Simulation summary

Formula, Case, Theory, Remark, Reaction energy for separately adsorbed reactants and products [eV]
O loss from adsorbed N2O to give N2* and O* on Mo(110) after preadsorption of 2.3 C5H5 per nm², simulation cell of 1.75 nm² in the surface plane, rev-vdW-DF2, not checked against measurements; an adsorbed state may be short-lived; it may split as it lands, -2.93